According to r²SCAN, rhombohedral Hf2Pd3Cu3 in R32, #155 has a reflectance (450 nm) of 49 %, a reflectance (550 nm) of 54 %, a reflectance (633 nm) of 54 % and a reflectance (650 nm) of 54 %.
At the r²SCAN level, orthorhombic Zr3RhIr2 in Immm, #71 shows a reflectance (450 nm) of 48 %, a reflectance (550 nm) of 50 %, a reflectance (633 nm) of 57 % and a reflectance (650 nm) of 57 %.
At the r²SCAN level, tetragonal V2CoRh in P4/mmm, #123 shows a reflectance (450 nm) of 65 %, a reflectance (550 nm) of 65 %, a reflectance (633 nm) of 65 % and a reflectance (650 nm) of 65 %.
According to r²SCAN, hexagonal ZrNbB4 in P6/mmm, #191 has a reflectance (450 nm) of 44 %, a reflectance (550 nm) of 50 %, a reflectance (633 nm) of 62 % and a reflectance (650 nm) of 62 %.
According to r²SCAN, monoclinic La2Mg3Ru2 in C2/m, #12 has a reflectance (450 nm) of 57 %, a reflectance (550 nm) of 58 %, a reflectance (633 nm) of 58 % and a reflectance (650 nm) of 59 %.
According to r²SCAN, tetragonal Pd9Ga2Te in P4/mmm, #123 has a reflectance (450 nm) of 63 %, a reflectance (550 nm) of 64 %, a reflectance (633 nm) of 64 % and a reflectance (650 nm) of 64 %.
At the r2SCAN+rVV10 level, tetragonal SrLa2SbN in P4/mmm, #123 shows a reflectance (450 nm) of 30 %, a reflectance (550 nm) of 12 %, a reflectance (633 nm) of 24 % and a reflectance (650 nm) of 29 %.
According to r2SCAN+rVV10, Y6Ge2BiSe3 in C2/m has a reflectance (450 nm) of 34 %, a reflectance (550 nm) of 33 %, a reflectance (633 nm) of 36 % and a reflectance (650 nm) of 37 %.
According to r²SCAN, tetragonal Sc5MgGa4 in P4/mmm, #123 has a reflectance (450 nm) of 56 %, a reflectance (550 nm) of 59 %, a reflectance (633 nm) of 59 % and a reflectance (650 nm) of 60 %.
At the r²SCAN level, monoclinic Y2Ir2Ge in C2/c, #15 shows a reflectance (450 nm) of 42 %, a reflectance (550 nm) of 44 %, a reflectance (633 nm) of 47 % and a reflectance (650 nm) of 48 %.
According to r²SCAN, orthorhombic Y3Ru2Ga9 in Immm, #71 has a reflectance (450 nm) of 52 %, a reflectance (550 nm) of 55 %, a reflectance (633 nm) of 55 % and a reflectance (650 nm) of 54 %.
According to r²SCAN, orthorhombic RhPd3As2 in Ibam, #72 has a reflectance (450 nm) of 47 %, a reflectance (550 nm) of 48 %, a reflectance (633 nm) of 52 % and a reflectance (650 nm) of 52 %.
At the r²SCAN level, tetragonal Cr2Ni9Zn in P4/mmm, #123 shows a reflectance (450 nm) of 64 %, a reflectance (550 nm) of 70 %, a reflectance (633 nm) of 72 % and a reflectance (650 nm) of 72 %.
According to r²SCAN, cubic ScNbCoRu in F-43m, #216 has a reflectance (450 nm) of 56 %, a reflectance (550 nm) of 55 %, a reflectance (633 nm) of 52 % and a reflectance (650 nm) of 52 %.
According to r²SCAN, tetragonal Pt9Al2Sb in P4/mmm, #123 has a reflectance (450 nm) of 61 %, a reflectance (550 nm) of 63 %, a reflectance (633 nm) of 61 % and a reflectance (650 nm) of 61 %.
According to r2SCAN+rVV10, hexagonal SrAu3Bi3 in P6_3/m, #176 has a reflectance (450 nm) of 57 %, a reflectance (550 nm) of 56 %, a reflectance (633 nm) of 59 % and a reflectance (650 nm) of 58 %.
At the r²SCAN level, rhombohedral MgAg6Zn8 in R-3, #148 shows a reflectance (450 nm) of 74 %, a reflectance (550 nm) of 73 %, a reflectance (633 nm) of 79 % and a reflectance (650 nm) of 80 %.
According to r²SCAN, Ti2ON in P4/mmm has a reflectance (450 nm) of 73 %, a reflectance (550 nm) of 84 %, a reflectance (633 nm) of 88 % and a reflectance (650 nm) of 89 %.
According to r²SCAN, tetragonal Mg2Ir2P in P4/mbm, #127 has a reflectance (450 nm) of 44 %, a reflectance (550 nm) of 46 %, a reflectance (633 nm) of 46 % and a reflectance (650 nm) of 46 %.
According to r²SCAN, orthorhombic Y2NiAlSi in Imm2, #44 has a reflectance (450 nm) of 46 %, a reflectance (550 nm) of 50 %, a reflectance (633 nm) of 57 % and a reflectance (650 nm) of 58 %.
According to r²SCAN, Sr2Cu3InGa4 in P-4m2 has a reflectance (450 nm) of 46 %, a reflectance (550 nm) of 63 %, a reflectance (633 nm) of 66 % and a reflectance (650 nm) of 66 %.
At the r²SCAN level, tetragonal GdNiBC in P4/nmm, #129 shows a reflectance (450 nm) of 45 %, a reflectance (550 nm) of 49 %, a reflectance (633 nm) of 48 % and a reflectance (650 nm) of 47 %.
At the r²SCAN level, cubic Ba2RhTiO6 in Fm-3m, #225 shows a reflectance (450 nm) of 28 %, a reflectance (550 nm) of 22 %, a reflectance (633 nm) of 23 % and a reflectance (650 nm) of 23 %.
At the r²SCAN level, Ru2GaAl in P4/mmm shows a reflectance (450 nm) of 40 %, a reflectance (550 nm) of 23 %, a reflectance (633 nm) of 47 % and a reflectance (650 nm) of 57 %.